Calculated properties

We ran HSE06 on the Fe_Al defect (next to 6 Al and 6 Nb) in Nb₃Al₅ in P4/mmm (1 in 20) and found that its density of states within about 0.4 eV of the Fermi level is 0.315 states/eV per atom, its spin polarisation near the Fermi level is -4.50 % and its largest spin moment on one atom is 3.011 μB.